Calculated properties

AlBN2 (P3m1), +1.5% shear, axes [1-100] and [11-20] by PBE (remark: without LO-TO splitting) -> highest zone-center phonon 1003 cm⁻¹